Cd3PbSe4 (Pm-3m, cubic) by r2SCAN meta-GGA -> ΔH_f -0.61 eV/atom
BaSr2O3 (Immm, orthorhombic), Imm2 order by DFT (PBEsol) -> energy relative to the Immm ordering 0.000 meV atom⁻¹
zinc thiogallate (Fd-3m, cubic) by HSE06 hybrid DFT -> volume 18.7 Å³ per atom
Si4CSn2Ge (P1, triclinic) by PET-OMAD-S (machine-learned potential) (remark: doubtful: it relaxed to a cell whose proportions differ from the given one's by over 8%) -> ΔH_f 0.31 eV/atom
Hf2ZrVMn2Si4 (Cm), +0.8% uniaxial strain along [010] by r2SCAN meta-GGA (remark: doubtful: the average over energy may be far from the value at the Fermi level itself, and can even change the other way) -> density of electronic states g(E) within roughly 0.2 eV on either side of the Fermi level 0.627 states/eV per atom
NiPtBi3 (P21/m, monoclinic), -1.5% uniaxial strain along [001] by DFT (PBEsol) -> density of electronic states g(E) within roughly 0.2 eV on either side of the Fermi level 0.534 states/eV per atom, elastic strain energy 0.876 meV atom⁻¹, uniaxial stress (tension positive) -0.703 GPa
α-lead(II) oxide by optB86b-vdW -> CBM effective mass 0.31 mₑ
CdRhH6 (R-3, rhombohedral) by DFT (PBEsol) -> density of electronic states g(E) within roughly 0.2 eV on either side of the Fermi level 0.104 states/eV per atom
W2Ru5Ni (Amm2, orthorhombic), -1% biaxial strain in the (001) plane by DFT (PBEsol) -> volume 13.3 Å³ per atom
C3Si (Pmma, orthorhombic), +3% biaxial strain in the (001) plane by r²SCANh -> calculated E_g (direct) 1.600 eV, elastic strain energy 27.22 meV atom⁻¹, avg. in-plane stress (+ = tension) 17.57 GPa
Zr4VC3N2 (R-3m, rhombohedral) by DFT (PBEsol) -> density of electronic states g(E) within roughly 0.2 eV on either side of the Fermi level 0.263 states/eV per atom
ZnGa2SnO6 (R3, rhombohedral) by HSE06 hybrid DFT -> calculated E_g (direct) 3.803 eV, median energy of optical transitions 11.50 eV
AgLiWO4 (I-4) by PET-OMat-S (machine-learned potential) -> bulk modulus 35 GPa
CdMnTe2 (Cm, monoclinic), +2% biaxial strain in the (001) plane by SevenNet-0 (machine-learned potential) -> elastic strain energy 4.429 meV atom⁻¹, avg. in-plane stress (+ = tension) 1.070 GPa
niobium dioxide (Fm-3m, cubic) by r2SCAN meta-GGA -> crystal density 6.755 g/cm3, mean distance to the closest neighbouring atom 2.152 Å, a-axis length 4.971 Å, shortest Nb–X distance (X any atom) 2.152 Å [measured: NbO2 (I41/a): density = 5.9 g/cm³ (X-ray)]
SrCd2YTe4 (Cmmm, orthorhombic) by MACE-MPA-0 (machine-learned potential) -> energy relative to the P2/m ordering -47.36 meV atom⁻¹
La3TiO (Pm-3m, cubic) by HSE06 hybrid DFT -> density of electronic states g(E) within roughly 0.4 eV on either side of the Fermi level 0.869 states/eV per atom
Y5Si2O12 (C2/m, monoclinic) by SevenNet-0 (machine-learned potential) -> Hill shear modulus 70.25 GPa, modulus of elasticity (Hill average) 183.6 GPa, ν (Hill average) 0.307, isotropic aggregate V_P 7.230 km s⁻¹, S-wave velocity of the polycrystalline material 3.816 km s⁻¹, Debye temperature from elastic constants 546.6 K
Ir7Zn (Fm-3m, cubic) by r2SCAN meta-GGA -> crystal density 20.75 g/cm3, mean distance to the closest neighbouring atom 2.712 Å, a-axis length 7.672 Å, mean Zn-site bond distance (CN = 12) 2.712 Å
NaAgI6 (P-1, triclinic) by PBEsol+U -> calculated E_g (direct) 0.421 eV
CdNi5 (Cmmm) by DFT (PBEsol) -> net magnetization 0.33 μ_B/atom
Cd2Zn2Se3Te (P3m1, trigonal) by BEEF-vdW -> calculated electronic band gap 0.00 eV
W5TaNi2 (P-4m2) by EAM (force field) -> elastic stiffness c44 72.12 GPa, ν (Hill average) 0.305, isotropic aggregate V_P 4.769 km s⁻¹, S-wave velocity of the polycrystalline material 2.524 km s⁻¹, Debye temperature from elastic constants 335.9 K
Lu2Pt (Pnma, orthorhombic) by SG4 -> density of electronic states g(E) within roughly 0.4 eV on either side of the Fermi level 0.861 states/eV per atom